Computed values

| Crystal | Symmetry | System | Functional | Isotropic ¹⁷O hyperfine coupling a [MHz] | Axial ¹⁷O hyperfine coupling b (A∥ = a + 2b) [MHz] | Quadrupole coupling eQVzz/h of ¹⁷O [MHz] | Net spin on the atom (in its Voronoi cell) [electrons] |
|---|---|---|---|---|---|---|---|
| monoclinic HfO2 | P2_1/c | (W_Hf–V_Hf) defect complex, charge -3, spin 1/2, about C1 symmetry, nucleus: O with 3 Hf at 2.08 to 2.27 Å and 1 W at 2.31 Å, 2.31 Å from the atom with the most spin | PBEsol on HSE06 geometries | -2.90 | -3.15 | -1.19 | 0.030 |